Task: estimate the DFT-PBEsol result for Ag1 Au1 O2 Sn1 [C2/c, no. 15].
Answer: bulk modulus B0 65 GPa

Task: estimate the DFT-PBEsol result for Ni2GeS4 [Fd-3m].
Answer: bulk modulus B0 100 GPa

Task: estimate the MACE-MPA-0 (machine-learned potential) result for Ti3Cu5 [Cmmm].
Answer: bulk modulus B0 127 GPa

Task: estimate the SevenNet-0 (machine-learned potential) result for Ag1 Au3 [I4/mmm, no. 139].
Answer: bulk modulus B0 122 GPa

Task: estimate the MACE-MPA-0 (machine-learned potential) result for Sc2MnNi2 [Immm] (remark: not the ground state).
Answer: bulk modulus B0 99 GPa

Q: What does PET-OMAD-S (machine-learned potential) give for ordered In₀.₆₂₅Al₀.₃₇₅As₀.₅Sb₀.₅ [R3m, no. 160]?
A: The bulk modulus B0 is 50 GPa.

Q: What does PET-OMat-S (machine-learned potential) give for Fe1 Pd4 Pt4 [C2/m, no. 12]?
A: The bulk modulus B0 is 138 GPa.

Task: estimate the DFT-r2SCAN result for La1 N1 Sc2 Zn1 [P4/mmm, no. 123].
Answer: bulk modulus B0 88 GPa

Task: estimate the MACE-MPA-0 (machine-learned potential) result for Ge1 O4 W1 [P4̄2₁m, no. 113].
Answer: bulk modulus B0 181 GPa

Q: What does PET-OMat-S (machine-learned potential) give for plutonium disilicide (PuSi₂) [Cmmm, no. 65]?
A: The bulk modulus B0 is 80 GPa.

Q: What does DFT-r2SCAN give for copper germanium selenide (Cu₂GeSe₃) [Cm, no. 8]?
A: The bulk modulus B0 is 65 GPa.

Task: estimate the MACE-MPA-0 (machine-learned potential) result for Cr1 Ta5 [P3̄m1, no. 164].
Answer: bulk modulus B0 209 GPa

Q: What does DFT-PBEsol give for C3 P1 Sc4 [R3̄m, no. 166]?
A: The bulk modulus B0 is 137 GPa.

Q: What does DFT-r2SCAN give for Co1 Rh4 [I4/m, no. 87] (fixed IrRh₄ cell)?
A: The bulk modulus B0 is 192 GPa.

Q: What does SevenNet-0 (machine-learned potential) give for Ga2 Ti5 Zn1 [I4/mmm, no. 139]?
A: The bulk modulus B0 is 117 GPa.

Task: estimate the PET-OMat-S (machine-learned potential) result for S1 Te5 Zn6 [P3m1, no. 156].
Answer: bulk modulus B0 45 GPa